| crystal | space group | system | lab value | functional | remark | result |
|---|---|---|---|---|---|---|
| Ac2MnO2Se2 | P-1, #2 | neutral V_O defect, supercell of 28 atoms | - | PBEsol+U | - | total spin magnetic moment of the cell 0.000 μ_B; largest on-site spin moment 4.603 μ_B |
| Nb2W2SeTe7 | P3m1, #156 | Bi_Te defect (site 6 of 7), 1-in-21 replacement | - | HSE12s | - | DOS within ~0.4 eV of EF 0.387 states/eV per atom |
| SnGeSi6 | P3m1 | neutral Ge vacancy, 32-atom cell, from the pure elements | - | DFT-LDA | doubtful: it includes the strain energy of another functional's geometry | formation energy 3.4 eV |
| CdZn3S2Te2 | Cm, #8 | Ga_Zn defect (site 6 of 6), 1-in-12 replacement | - | DFT (PBEsol) | doubtful: the moment doesn't fit the electron count, so bands are partly filled on this k-mesh | total spin magnetic moment of the cell 0.579 μ_B; largest on-site spin moment 0.144 μ_B |
| Ba8Bi5Se | I-4, #82 | - | - | r2SCAN+SOC | - | DOS within ~0.4 eV of EF 0.473 states/eV per atom |
| RuCo2AlC | P4/mmm, #123 | Ge_C defect, Ge doping level: 16.7% | - | DFT (PBEsol) | - | DOS within ~0.4 eV of EF 0.813 states/eV per atom; spin polarisation near the Fermi level -7.92 %; total spin magnetic moment of the cell 2.363 μ_B; largest on-site spin moment 0.625 μ_B |
| Ni2CuSb(110) surface | Fm-3m, #225 | thickness t = 8.3 Å | - | DFT (PBEsol) | - | calculated energy gap 0.0 eV |
| TaV3Ir2Co4 | Amm2, #38 | - | - | r2SCAN meta-GGA | - | average distance from V to its 6 nearest neighbors 2.406 angstrom |
| Mg3La | P63/mmc, #194 | - | Mg3La (DO3, Fm-3m): formation enthalpy -51.7 kJ/mol, or -0.134 eV/atom | vdW-DF-C09 | doubtful: it includes the strain energy of another functional's geometry | enthalpy of formation -0.1 eV atom⁻¹ |
| SrAu2AgZn2(10-10) surface | P-3m1, #164 | thickness t = 15.4 Å | - | DFT (PBEsol) | - | surface energy γ 1.1 J m-2 |
| AgBSe2 | I-42d | (110) surface, 4.0 Å film | - | HSE06 hybrid DFT | - | calculated energy gap 3.1 eV |
| Ti3AgTe6 | R-3, #148 | - | - | PET-OMAD-S (machine-learned potential) | - | K0 41 GPa |
| Mg5CdS6(010) surface | C2/m, #12 | thickness t = 16.6 Å | - | r2SCAN+rVV10+SOC | - | electron affinity χ 3.2 eV |
| Nb2PtSi2 | P4/mbm, #127 | - | - | r2SCAN meta-GGA | - | length of lattice vector a 6.355 angstrom; lattice constant c 3.742 angstrom |
| BiAsSe | Pnma | (110) surface, 7.0 Å film | - | r2SCAN meta-GGA | - | electron affinity χ 4.3 eV |
| Nb3W3Mo2 | Immm, #71 | neutral N_i defect, 32-atom supercell, elemental reference states | - | HSE06 hybrid DFT | doubtful: it includes the strain energy of another functional's geometry | formation energy -0.7 eV |